With RPBE//r²SCAN+rVV10, we obtain for the reaction N-AlMe2* + N2H4 → N-AlMe(NHNH2)* + CH4 (co-reactant's ligand exchange; following N-H* + AlMe3 → N-AlMe2* + CH4; the grafted Al is bonded to one N and one NH2 of the surface) on NH2/H-terminated AlN(10-10), with one NH2 per surface Al and one H per surface N (slab model with a 0.93 nm² lateral cell) (remark: not checked against measurements) an E_ads before reaction (negative = bound) of 0.17 eV, an energy of reaction between isolated reactants and isolated products of -0.80 eV, a reaction energy for the lowest-energy site found, between separated reactants and separated products of -0.96 eV, an energy of the adsorbed products relative to the separated reactants, before desorption of -0.72 eV and an energy cost of desorbing the gaseous product from the surface of -0.08 eV.
With r²SCAN with HSE06 band edges, we obtain for a H interstitial defect (H_i) in cubic diamond (C) (μ_i = μ_i(pure element) for every species) (remark: not checked against measurements) a midgap formation energy of 4.95 eV and a defect charge state q (E_F at midgap) of 0.00 e.
With RPBE//rev-vdW-DF2, we obtain for the reaction MoHCp2* → MoCp2* + H* on Mo(321) an intrinsic activation energy of the surface step, from the adsorbed reactant of 0.03 eV.
Calculations on an ordered monolayer of the thiol C10H5F17S (R-SH → RS* + ½ H2, R = 1H,1H,2H,2H-perfluorodecyl) on clean copper (111) surface (3.04 molecules/nm², 1 per cell) with BEEF-vdW on rev-vdW-DF2 geometries (remark: not checked against measurements) yield a bare-substrate work function of 4.98 eV.
With r²SCAN with a full core hole, we obtain for an O atom (neighbours In at 2.09 Å (which has 6 O), In at 2.14 Å (6 O), In at 2.15 Å (5 O), Zn at 2.15 Å (5 O)) in amorphous In-Ga-Zn oxide (In:Ga:Zn = 2:2:1) (defect-free, quenched sample 2, 1 eV broadening, energy scale calibrated to ZnO's measured peak) (remark: not checked against measurements; a learned potential made the glass) a X-ray absorption cross-section σ at O K-edge peak 1 of 2 of 1.23 Mb and an oxygen K-edge photoabsorption cross section at peak 2 of 2 of 0.85 Mb.
Calculations on a ferroelectric Pca2_1 Hf0.5Zr0.5O2(001) film sandwiched between W(110) electrodes under short-circuit conditions (8-cation-layer monodomain film, cation-ordered, sharp interfaces, bcc W electrodes strained to the film lattice, 1/2 excess N per terminal cation at the top interface, P referenced to cubic fluorite and directed toward the top electrode) with LDA on r²SCAN+rVV10 geometries (remark: the same calculation in HSE06 missed its lab check) yield a Schottky barrier for electrons Φ_Bn (P away from the contact) of 1.31 eV, an electron SBH at the interface on the head side of the polarization vector of 1.53 eV, a φ_Bp at the interface where P points from the electrode into the film of 2.69 eV and a φ_Bp at the interface where P points from the film into the electrode of 2.47 eV.
With r²SCAN+rVV10, we obtain for a single Ir atom adsorbed on the Co(0001) surface at a biaxial tensile strain of 3% (remark: this method missed its lab check on metal adatoms) an energy of adsorption from the free atom (negative for stable adsorption) of -5.972 eV.
With r²SCAN+rVV10, we obtain for F2 on Si-CH3-terminated α-cristobalite SiO2(101) (4.9 Si-CH3 per nm²) (coverage 0.61 × 10¹⁴ cm⁻², molecular state) (remark: at best metastable, as a reacted form is lower in r2SCAN+rVV10) a deformation energy of the surface of 0.01 eV, a ΔE_def of the adsorbate of 0.02 eV, an adsorbate-surface interaction energy relative to the deformed fragments of -0.24 eV, a nonlocal dispersion contribution to the adsorption energy of -0.09 eV, a zero-point energy change upon adsorption (ΔZPE) of 0.02 eV and a highest harmonic ν̃ of the adsorbate of 872 cm⁻¹.
Calculations on a Ta interstitial defect (Ta_i) in 4H-SiC in P6_3mc, #186 (4H polytype, charge state +3) with r²SCAN yield a C Bader charge (one atom, 2.6 Å from the defect center) of -2.66 e, a Si Bader charge (one atom, 2.7 Å from the defect center) of 2.72 e, an average partial charge from Bader analysis of 2 silicon atoms 3.6 Å away from the defect center of 2.73 e and a C Bader charge (one atom, 3.6 Å from the defect center) of -2.73 e.
Calculations on the surface reaction CH3CH* → CH2CH* + H* on the Si-terminated PtSi(011) surface (axes b < a < c) with RPBE//rev-vdW-DF2 yield an intrinsic activation energy of the surface step, from the adsorbed reactant of 0.31 eV.
With B2GP-PLYP-D3(BJ)//ωB97X-D3(BJ), we obtain for the gas-phase dissociation MoO2Me → MoO2 + CH3 (remark: not checked against measurements) a BDE(0 K) of 3.02 eV.
Calculations on H2O + SiH2(SiH3)2 → SiH2(OH)(SiH3) + SiH4 (in water) (solutes in molecular (undissociated) form, 1 M in pure water, implicit solvation only) with DLPNO-CCSD(T)/CBS//B3LYP-D4 plus ωB97M-V/SMD solvation (remark: checked against only a few measurements) yield a reaction Gibbs energy Δ_rG at 25 °C of -66.5 kJ/mol.
With r²SCAN+rVV10, we obtain for one Al atom on free-standing monolayer 1H-WSe2 with a vacancy of one W and three of its Se neighbours (cut from the upper face) (at the transition state for passing through) a z (mid-plane of the sheet = 0) of 2.23 angstrom, an atoms-in-molecules (AIM) charge on Al of 0.87 e, a Hirshfeld spin population of Al, N↑ − N↓ of 0.43 μ_B, a total magnetisation of 1 μ_B, a nearest-neighbor Al–W distance of 2.78 angstrom and a distortion energy of the sheet of 0.35 eV.
Calculations on a Ga atom (bonded to 4 O; 3.08 Å from the defect) at interstitial H (charge +1; as a hydroxyl; nearest metals In at 2.6 Å, In at 2.8 Å, In at 2.8 Å, In at 3.0 Å and Ga at 3.1 Å) in amorphous In-Ga-Zn oxide (In:Ga:Zn = 2:1:1) with LAK on r²SCAN geometries (remark: such values missed their lab check; a learned potential made the glass) yield a ⁷¹Ga quadrupole coupling C_Q (eQV_zz/h) of 20.6 MHz.
With r²SCAN on r²SCAN+rVV10 geometries, we obtain for a Cl atom (bonded to B, and to Si of the surface; one of 3 alike) of intact adsorbed BCl3 on adsorbate-free (111) surface of CoSi2 with Si/Co/Si as its top three atomic layers (adsorbed at an areal density of 0.91/nm²) (remark: at best metastable, as a reacted form is lower) a ground-state Bader charge of Cl of -0.69 e, a QTAIM charge of Cl in the presence of the core hole, including the hole's charge of -0.07 e and an extra electrons in the adsorbate's Bader volumes with the core hole relative to the ground state (overestimate of charge transfer) of 0.53.
With r²SCAN+rVV10, we obtain for Fe(acac)3 on a hydroxylated α-Al2O3(0001) slab with 15.3 nm⁻² bridging OH (coverage 0.73 × 10¹⁴ cm⁻², molecular state) a shortest H···O hydrogen-bond distance (surface O-H donor) of 2.04 angstrom, a largest-magnitude change in Fe-O bond length on adsorption (signed) of 0.037 angstrom and a largest-magnitude change in C-O bond length on adsorption (signed) of 0.011 angstrom.
Calculations on MoO(NH2)Cl2_ads + H_ads → MoO(NH2)Cl_ads + HCl_ads on Mo2N(001) (β phase, Mo/N-terminated) with optB88-vdW//rev-vdW-DF2 (remark: this method puts whole depositions too far uphill) yield a Δ_rE for separately adsorbed species of 2.24 eV.
With LC-ωPBE-D3(BJ)/SMD//B3LYP-D4, we obtain for the cleavage of the Ge–Si bond by aqueous OH⁻ in the GeH(GeH3)2-SiH3 cluster model of SiGe (adduct-free direct pathway, 1 M etchant, 3 added explicit waters) (remark: this method missed its lab check; ωB97M-V's barriers for Ge and SiGe are far above those from measured etch rates) an activation free energy at 25 °C (largest rise from the reactants or any earlier minimum) of 136.3 kJ/mol and a log10 of the pseudo-first-order Eyring rate constant per bond in s⁻¹ at 25 °C and 1 mol/L etchant of -11.1.
Calculations on the elementary step CCHCHCHC* + * → CHCHCHC* + C* on Rh(111) with harmonic transition-state theory on optB88-vdW//rev-vdW-DF2 (remark: the same calculation in rev-vdW-DF2 missed its lab check on barriers) yield a log10(k_1/s⁻¹), forward step, T = 200 °C of -4.8, a log10(k_1/s⁻¹), forward step, T = 300 °C of -1.8, a log10(k_1/s⁻¹), forward step, T = 400 °C of 0.4 and a log10(k_rev/s⁻¹) at 300 °C, per site at unit coverages of 4.1.
Calculations on the aqueous cleavage of the Si-H bond of Si(OH)3-H by HF (3 further explicit waters, etchant at 1 mol/L, associative path) with ωB97M-V/SMD//B3LYP-D4 (remark: this method missed its lab check) yield a free energy of the pre-reaction complex with respect to the isolated reactants at 25 °C of 16.8 kJ/mol, a first transition-state Gibbs energy referenced to infinitely separated reactants (silicon–fluorine bond formation and 2 hydrogen transfers, 25 °C) of 50.6 kJ/mol, a ΔG(separated reactants → intermediate adduct) at 25 °C of 50.5 kJ/mol, a Gibbs free energy of TS2 (Si–H bond cleavage with H transfer) relative to the separated reactants at 25 °C of 72.1 kJ/mol and a Gibbs free energy of the product complex relative to the separated reactants at 25 °C of -91.7 kJ/mol.
Calculations on RuCl2(CO)3* → RuCl(CO)3* + Cl* on Ru(0001) with harmonic transition-state theory on RPBE//rev-vdW-DF2 (remark: it probably has a faster way to split; further bonds break past the saddle) yield a log10(k_1/s⁻¹), forward step, T = 200 °C of 12.2, a log10(k_1/s⁻¹), forward step, T = 300 °C of 12.2, a log10(k_1/s⁻¹), forward step, T = 400 °C of 12.2, a log10(k_rev/s⁻¹) at 300 °C, per site at unit coverages of 8.0 and a log10 of the reactive uptake coefficient per gas-surface collision at T = 300 °C of 0.0.
With r²SCAN, we obtain for Si (Fd-3m) doped with 0.463 at.% substitutional Sn (2.3×10²⁰ cm⁻³) (neutral dopants arranged periodically, fixed undoped r2SCAN cell, without spin-orbit interaction) (remark: not checked against measurements) a calculated undoped host band gap of 0.779 eV and a calculated occupied–unoccupied gap of the doped cell on the sampled k-grid of 0.768 eV.
Calculations on wurtzite-structure AlN containing 8.33 at.% magnesium and 8.33 at.% zirconium relative to total cations ((0001) film, 0% epitaxial strain, one Al40Mg4Zr4N48 SQS supercell) with r²SCAN+rVV10 yield a density of 3.508 g cm⁻³, an effective polar phonon frequency perpendicular to c of 637 cm⁻¹ and an effective polar phonon frequency along the c axis of 544 cm⁻¹.
With r²SCAN with a full core hole, we obtain for an O atom (neighbours Ga at 1.92 Å (which has 4 O), Ga at 1.94 Å (4 O), Zn at 1.99 Å (5 O), In at 2.28 Å (6 O); 2.47 Å from the defect) at an O vacancy (charge +2; the missing O was bonded to 2 In and 1 Ga; nearest metals Ga at 2.4 Å, In at 2.5 Å, In at 2.5 Å, Ga at 3.0 Å and Zn at 3.1 Å) in a-InGaZnO4 (remark: such values missed their lab check; a learned potential made the glass) an O K-edge NEXAFS onset shift referenced to the same atom without the defect of -0.26 eV and a change in oxygen K-edge X-ray absorption centroid energy from that of the same atom without the defect of 0.15 eV.
Calculations on O-vacancy defect near the interface of an amorphous HfO2 film on amorphous In2O3 (z = 0.0 Å into a-HfO2 (z = 0 at interface 1), bonding neighbors: 3 Hf, 1 In, E_F = 0 at the a-In2O3 VBM, O2 molecules as chemical potential reference) with r²SCAN (remark: one site in one model; a lower structure may be missing; not checked against measurements) yield a formation energy for a defect charge of +2 of 0.59 eV.
With TASK on r²SCAN geometries, we obtain for SnO2 (P42/mnm) with P on 6.25% of the Sn sites (1.7×10²¹ cm⁻³) (periodic array of neutral dopants, at the undoped r2SCAN lattice, no spin-orbit coupling) (remark: not checked against measurements) a change in energy with doping of the lowest level arising from valence band edge splitting of -0.358 eV, a share of the valence-band-edge spectral weight in the lowest split level of 9 %, an E_v(doped) − E_v(undoped) for the second-lowest sublevel of the split edge of 0.158 eV and a spectral weight of the second-lowest sublevel of the split valence band edge of 85 %.
With optB88-vdW//r²SCAN+rVV10, we obtain for the reaction [C4H10O3Si]H* + HfCp(NMe2)3 → [C4H10O3Si]Hf(C5H5)(NMe2)2* + HNMe2 (HfCp(NMe2)3 = (cyclopentadienyl)tris(dimethylamido)hafnium) at a full inhibitor layer of butyltrihydroxysilane (bound by Si(nBu)(OH)3 + OH* → SiC4H11O3* + H2O; 4.2 per nm²), less one molecule per cell, on amorphous HfO2 with 6.7 OH/nm² (1.19 nm² of surface per supercell) (remark: not checked against measurements; an unconfirmed saddle; one patch of a glass that a learned potential made; the reference layer relaxed to a lower form) a transition-state level, with the zero of energy at the separated reactants of -0.99 eV and an activation barrier relative to the adsorbed state of 0.15 eV.
With scalar-relativistic r²SCAN, we obtain for an isolated pair of neutral V and Cs atoms (lowest electronic state found, the interaction energy over the bare nuclei's repulsion) (remark: not checked against measurements; r2SCAN's free V atom has a configuration that isn't the lowest in CCSD(T)) a screening function of the repulsive pair potential at 2.8 Å of -6.37e-05.
Calculations on the reaction Co(tmeda)Cl2* → Co(CH3N(CH3)CH2CHN(CH3)CH3)Cl2* + H* on Al/Co-terminated CoAl(110) (tmeda: tetramethylethylenediamine) with RPBE//rev-vdW-DF2 yield an E_a,app (from the gas-phase reactant) of 2.21 eV.
With r²SCAN, we obtain for C_Si substitutional defect at the coincidence-site interface of B20-type CoSi(001) and Ti-terminated TiN(111) (substituting for Si 0.5 Å from the interface plane, one solute atom per 1.15 nm², matched at 6:15 surface cells, rotated by 0°, TiN strained by 1.5% and -2.4%) (remark: not checked against measurements; an idealized interface, with no sites tried inside the TiN; may not be fully relaxed; the host has moments that may be an artifact; the interface was relaxed in a higher electronic state; the solute relaxes over 1 Å off that site) a segregation energy E_seg (zero: solute substituting in bulk CoSi, negative: bound) of -2.06 eV.
With GGA-PBEsol, we obtain for wz-AlN:Sc (25 at.% of cations) with Sc in unbroken [0001] columns (single-domain configuration, supercell of Al36Sc12N48, σ_ij = 0 for all components) an elastic stiffness constant C11 of 312 GPa, an elastic stiffness constant C12 of 148 GPa, an elastic stiffness constant C13 of 126 GPa, an elastic stiffness constant C33 of 236 GPa and an elastic stiffness constant C44 of 99 GPa.
Calculations on gaseous RuCp (name: (cyclopentadienyl)ruthenium) with ωB97X-D3(BJ) yield a length of the shortest bond between central Ru and ligand C of 2.094 angstrom and a maximum centre-to-ligand Ru–C distance of 2.174 angstrom.